First-principles data

Crystal, Symmetry, Functional, Remark, Result
Bi2InPd7, I4/mmm, DFT (r2SCAN), -, absorption of a small sphere in water (400 to 700 nm) 18 μm²/μm³; absorption of a small sphere in water (700 to 1350 nm) 3.8 μm²/μm³
Ca2N4Os, P21, hybrid DFT (HSE06), -, calculated least direct gap 2.68 eV; calculated band gap with spin-orbit coupling 2.59 eV; calculated least direct gap with spin-orbit coupling 2.68 eV
Cu2S3Ti, Cc, DFT (r2SCAN), -, mean Bader charge (Cu) 0.59 e; mean Bader charge (Ti) 1.76 e; mean Bader charge (S) -0.98 e
ZrFeZn4, F-43m, DFT (r2SCAN), -, states at the Fermi level 0.38 per eV per atom
NaNi4O12P3, Pnnm, hybrid DFT (HSE06), -, sizes of the largest moments within atomic spheres (Ni) 1.72 μB
Ca2LaIr, Cmcm, r2SCAN+rVV10, -, bulk modulus 31 GPa
In2LaRh3, P6/mmm, DFT (r2SCAN), "metallic, and in good metals electrons carry most of the heat", bulk over shear modulus 2.28; longitudinal sound speed 4.65 km/s; transverse sound speed 2.45 km/s; mean sound speed 2.74 km/s; Debye temperature 297 K; minimum lattice thermal conductivity 0.70 W/(m K)
Sb5Sc4Ti, I4/mmm, DFT (r2SCAN), -, mean Bader charge (Sc) 1.57 e; mean Bader charge (Ti) 1.36 e; mean Bader charge (Sb) -1.53 e